compound & symmetry & case & theory & remark & result \\
\hline
rutile tin(IV) oxide & - & Mg$_\text{Sn}$, total spin moment of 3 μB in the +1 charge state and 2 μB in the 0 charge state & HSE06 hybrid DFT & the same atoms are lower as another defect; the spin is unsure & (+/0) defect level above the top of the valence band 0.42 eV; (+/0) defect level below the bottom of the conduction band 2.44 eV \\
MgO (magnesium monoxide) & - & Ga$_\text{Mg}$–Li$_\text{Mg}$ pair, most stable configuration of each charge state & HSE06 hybrid DFT & the pair may not be bound; not checked against measurements & (0/2−) defect level above the top of the valence band 6.10 eV; ∂(ε(0/-2) − E$_{VBM}$)/∂P 58 meV/GPa; d[E$_{C}$ − ε(0/-2)]/dP 7 meV/GPa \\
MgZnO$_{2}$ & No. 26 & Fe$_\text{Mg}$, alloy with an ordered atomic arrangement & DD-RSH-CAM & less sure for a partly filled d or f shell; the host's gap may be too wide; this method missed its lab check & (+/0) defect level above the top of the valence band 4.65 eV; (+/0) defect level below the bottom of the conduction band 1.08 eV \\
zircon (ZrSiO$_{4}$) & - & N$_\text{i}$ & DD-RSH-CAM & a lower state may be missing; an unsure finite-size correction; the carriers may be the host's own; a charge may not be stable; this method missed its lab check & (5+/3+) defect level above the top of the valence band 1.60 eV; (5+/3+) defect level below the bottom of the conduction band 6.40 eV \\
4H-carborundum & - & C$_\text{i}$–O$_\text{i}$ pair, μ$_{tot}$(q = 0) = 0 μB, μ$_{tot}$(q = -1) = 1 μB, q = 0 in a metastable atomic configuration & DD-r2SCAN & - & (0/−) defect level above the top of the valence band 1.93 eV; (0/−) defect level below the bottom of the conduction band 1.57 eV \\
BN & F-43m & Nb on B's site & HSE06 hybrid DFT & less sure for a partly filled d or f shell; the host's gap may be too narrow & (2+/+) defect level above the top of the valence band 1.80 eV; (2+/+) defect level below the bottom of the conduction band 3.99 eV; (+/0) defect level above the top of the valence band 3.37 eV; (+/0) defect level below the bottom of the conduction band 2.42 eV \\
an extra Pt atom in amorphous Al2O3 & - & mean over cells' lowest sites & r2SCAN+rVV10 on r2SCAN geometries & not checked against measurements; a learned potential made the glass; inside a band & (3+/2+) defect level above the top of the valence band -0.19 eV \\
Si$_{2}$CN$_{4}$ (silicon carbodiimide nitride) & No. 41 & Br$_\text{N}$, site 8b, first coordination shell 1 × C, average site–C distance 1.21 Å & r2SCAN with HSE06 band edges & the host's gap may be too narrow & (2+/0) defect level above the top of the valence band 0.57 eV; (2+/0) defect level below the bottom of the conduction band 5.21 eV \\
monoclinic zirconium(IV) oxide & - & C$_\text{O}$, 4-fold Zr-coordinated O site, mean distance 2.21 Å, total magnetic moment 0 μB for q = 0 and 1 μB for q = -1, metastable configuration for q = 0 & DD-r2SCAN & one charge is never the lowest (negative U) & (0/−) defect level above the top of the valence band 2.63 eV; (0/−) defect level below the bottom of the conduction band 3.38 eV \\
GaAl$_{7}$N$_{8}$ & No. 8 & vanadium replacing Ga, alloy with an ordered atomic arrangement & G0W0@r2SCAN + r2SCAN relaxation energies & less sure for a partly filled d or f shell; the host's gap may be too narrow; not converged with the cell's size; not checked against measurements & (2+/+) defect level above the top of the valence band 1.83 eV \\
B-Nb2O5 & C2/c & interstitial Cr & r2SCAN with HSE06 band edges & a lower state may be missing; less sure for a partly filled d or f shell; a charge may not be stable; the host's gap is unsure & (3+/2+) defect level above the top of the valence band 3.59 eV; (3+/2+) defect level below the bottom of the conduction band 0.47 eV; (2+/+) defect level above the top of the valence band 3.62 eV; (2+/+) defect level below the bottom of the conduction band 0.44 eV \\
interstitial Mo in amorphous Y$_{2}$Si$_{2}$O$_{7}$ & - & ensemble mean over amorphous models, lowest-energy site in each & r2SCAN meta-GGA & not checked against measurements; a learned potential made the glass & (5+/4+) defect level above the top of the valence band 0.73 eV; (4+/3+) defect level above the top of the valence band 1.46 eV; (3+/2+) defect level above the top of the valence band 2.40 eV; (2+/+) defect level above the top of the valence band 2.93 eV; (+/0) defect level above the top of the valence band 3.47 eV \\
Si (elemental silicon) & - & Pt$_\text{Si}$–S$_\text{Si}$ pair, μ$_{tot}$(q = -1) = 1 μB, μ$_{tot}$(q = -2) = 0 μB, q = -1 in a metastable atomic configuration & HISS & it has rearranged away from the named sites; one charge is never the lowest (negative U); this method missed its lab check & (−/2−) defect level above the top of the valence band 0.53 eV; (−/2−) defect level below the bottom of the conduction band 0.89 eV \\
Mg$_{3}$CdTe$_{4}$ & No. 215 & Sb$_\text{Mg}$, alloy with an ordered atomic arrangement & HSE06 hybrid DFT & spin-orbit coupling matters here, and is left out; the host's gap may be too narrow & (+/0) defect level above the top of the valence band 1.73 eV; (+/0) defect level below the bottom of the conduction band 1.02 eV; (0/−) defect level above the top of the valence band 2.19 eV; (0/−) defect level below the bottom of the conduction band 0.56 eV \\
interstitial Co in amorphous Nb$_{2}$O$_{5}$ & - & ensemble mean over amorphous models, lowest-energy site in each & PBEsol on r2SCAN geometries & not checked against measurements; a learned potential made the glass; this method may prefer other sites & (3+/2+) defect level above the top of the valence band 1.60 eV \\
GaP (gallium monophosphide) & - & Pt$_\text{Ga}$ & G0W0@r2SCAN + r2SCAN relaxation energies & spin-orbit coupling matters here, and is left out; less sure for a partly filled d or f shell; a charge may not be stable; not converged with the cell's size; not checked against measurements & (2−/3−) defect level above the top of the valence band 2.33 eV \\
vanadium on Zr's site in free-standing monolayer ZrNCl (β) & - & - & rev-vdW-DF2 & such values missed their lab check & (+/0) defect level above the top of the valence band 1.41 eV; (+/0) defect level below the bottom of the conduction band 0.51 eV; (+1/0) transition level referenced to vacuum -5.47 eV; (0/−) defect level above the top of the valence band 1.99 eV; (0/−) defect level below the bottom of the conduction band -0.07 eV; (0/-1) transition level referenced to vacuum -4.89 eV \\
Pb$_{2}$ZrTiO$_{6}$ (lead zirconate titanate 50/50) & No. 160 & Co$_\text{Ti}$ & DD-RSH-CAM & less sure for a partly filled d or f shell; this method missed its lab check & (3+/−) defect level above the top of the valence band 0.56 eV; (3+/−) defect level below the bottom of the conduction band 3.86 eV; (−/2−) defect level above the top of the valence band 1.55 eV; (−/2−) defect level below the bottom of the conduction band 2.86 eV \\
InGaZnO$_{4}$ (indium gallium zinc oxide) & No. 10 & Zn$_\text{Ga}$–V$_\text{Ga}$ pair, cation-ordered structure, total magnetic moment 1 μB for q = -1 and 0 μB for q = -2 & HISS & one charge is never the lowest (negative U); the spin is unsure; the pair isn't bound at some charges; this method missed its lab check & (−/2−) defect level above the top of the valence band 2.90 eV; (−/2−) defect level below the bottom of the conduction band 1.15 eV \\
Au adatom defect in free-standing monolayer BiOCl & - & - & HSE06 hybrid DFT & depends on the cell's size; the same atoms are lower as another defect; one charge is never the lowest in HSE06 (negative U); such values missed their lab check & (0/−) defect level above the top of the valence band 2.44 eV; (0/−) defect level below the bottom of the conduction band 1.33 eV; (0/-1) transition level referenced to vacuum -5.74 eV \\
C-type yttrium sesquioxide & - & Ge$_\text{Y}$–Zr$_\text{Y}$ pair, most stable configuration of each charge state & DD-r2SCAN & not checked against measurements & (−/2−) defect level above the top of the valence band 5.95 eV; ∂(ε(-1/-2) − E$_{VBM}$)/∂P 24 meV/GPa; d[E$_{C}$ − ε(-1/-2)]/dP 5 meV/GPa \\
an extra Co atom in amorphous Si4O5N2 & - & mean over cells' lowest sites & HSE06 on r2SCAN geometries & not checked against measurements; a learned potential made the glass; charge or spin leaves the guest in some cells; an electronic state is unsure & (+/0) defect level above the top of the valence band 3.04 eV; (0/−) defect level above the top of the valence band 3.90 eV \\
interstitial Rh in amorphous Al$_{2}$SiO$_{5}$ & - & ensemble mean over amorphous models, lowest-energy site in each & DD-PBE0 on r2SCAN geometries & not checked against measurements; a learned potential made the glass & (3+/2+) defect level above the top of the valence band 1.85 eV; (2+/+) defect level above the top of the valence band 3.39 eV; (+/0) defect level above the top of the valence band 4.88 eV; (0/−) defect level above the top of the valence band 5.43 eV \\
2H-molybdenum(IV) selenide & - & Li$_\text{Mo}$ & r2SCAN+rVV10 with HSE06 band edges & a charge may not be stable & (+/0) defect level above the top of the valence band 0.09 eV; (+/0) defect level below the bottom of the conduction band 1.30 eV; (0/−) defect level above the top of the valence band 0.27 eV; (0/−) defect level below the bottom of the conduction band 1.13 eV \\